Simulation summary

When Ga substituting for Al (11-fold site) in delta-Al3Ni2 [P-3m1] (1 in 18) is calculated with PBE, the N(E) within ~0.4 eV of E$_F$ is 0.295 states/eV per atom.